Simulation summary

At the DFT-r2SCAN level, barium thulium oxide (BaTm₂O₄) (space group Pnma) (calculated at 300 K) shows a frequency below which heat is carried in 100 nm grains (50%) of 85 cm-1 and a frequency below which heat is carried in 100 nm grains (90%) of 148 cm-1. At the r2SCAN+rVV10 level, lanthanum aluminum vanadium selenide (La₃AlVSe₇) (space group P6₃) (calculated at 600 K) shows a frequency below which heat is carried in 100 nm grains (50%) of 37 cm-1 and a frequency below which heat is carried in 100 nm grains (90%) of 111 cm-1. According to DFT-r2SCAN, Sc2S3 (space group Pnma) (at 600 K) has a frequency below which heat is carried in 100 nm grains (50%) of 80 cm-1 and a frequency below which heat is carried in 100 nm grains (90%) of 318 cm-1. According to r2SCAN+U, Ba2CrTaO6 (space group P63/mmc) (at 600 K) has a frequency below which heat is carried in 100 nm grains (50%) of 66 cm-1 and a frequency below which heat is carried in 100 nm grains (90%) of 320 cm-1.